Crystal  Case  Functional  Remark  Result
bare Ru(0001) surface  tricarbonyl(trimethylenemethane)ruthenium adsorbed on a full inhibitor layer of 1,3-diisopropylimidazol-2-ylidene (bound by IiPr → C9H15N2* + ½ H2; 1.9 per nm²), surface cell area 1.57 nm²  optB88-vdW//r²SCAN+rVV10  not checked against measurements  molecular adsorption energy (negative if bound) -0.59 eV
model native oxide of Mo: a-MoO3, 4.1 OH nm⁻²  reaction C4H12NOSi* + H2 → C4H13NOSi + H* at a full inhibitor layer of bis(dimethylamino)dimethylsilane (bound by SiMe2(NMe2)2 + H* → SiC4H12N* + C2H7N; 2.0 per nm²), surface cell area 1.46 nm²  r²SCAN+rVV10  one patch of a glass that a learned potential made  Bader charge of the reacting O atom at the transition state -1.34 e; Bader charge of the reacting Mo atom at the transition state 2.73 e
wurtzite ZnO(0001) surface hydroxylated with 5.6 OH/nm² at bridging sites  reaction O-H* + RuCp2 → O-Ru(C5H5)* + CpH (RuCp2 = bis(cyclopentadienyl)ruthenium), surface cell area 1.08 nm², p = 10 Pa  transition-state theory on HSE06-D3(BJ)//r²SCAN+rVV10  not checked against measurements; the polar slab has an unscreened field  Arrhenius activation energy of desorption of the gaseous product (250 °C) 0.71 eV; log10 of the rate constant of desorption of the gaseous product in s⁻¹ (250 °C) 11.4
NH2/NH-terminated amorphous Si3N4 (4.3 NH2/nm², 4.3 NH/nm²)  tricarbonyl(trimethylenemethane)ruthenium adsorbed on a full inhibitor layer of phenol (bound by phenol → C6H5O* + H*; 1.7 per nm²), less one molecule per cell,, surface cell area 1.16 nm²  transition-state theory on ωB97M-V//r²SCAN+rVV10  not checked against measurements; one patch of a glass that a learned potential made; the slab has a lower form; with estimated vibrations  Arrhenius activation energy of molecular desorption (250 °C) 0.70 eV; log10 of the rate constant of molecular desorption in s⁻¹ (150 °C) 9.1; log10 of the rate constant of molecular desorption in s⁻¹ (250 °C) 10.8; log10 of the rate constant of molecular desorption in s⁻¹ (350 °C) 11.8